α-cristobalite SiO₂(101) slab bearing 4.9 single silanols (≡Si-OH) per square nanometer of surface, band of the Hf-O stretch of OH bonded to Hf and Zr (one mode per cell) at the reacting site after the step Zr-O-H* + HfCl4 → Zr-O-HfCl3* + HCl (earlier: ZrCl4 binds at O-H and loses Cl as HCl, then H2O replaces the grafted group's Cl with OH, releasing HCl (three times)), 1.6 nm² cell by r²SCAN+rVV10 (remark: not checked against measurements; the product may have lower forms; less sure, as it couples to atoms that were held) -> per-cell infrared absorption intensity for light polarized normal to the surface 2.8 km/mol
Si(001)-(2×1) surface terminated with hydrogen except at the reaction site, band of the rock of SiH3 bonded to Si (2 modes per cell) at the reacting site after the step SiH3CH3(g) → SiH3* + CH3* (at the two atoms of one dimer (bare Si and bare Si)), 2.4 nm² cell by PBEsol (remark: not checked against measurements; the product may have lower forms; rough, from few k-points) -> integrated IR absorption intensity per cell, summed over both in-plane polarisations 16 km/mol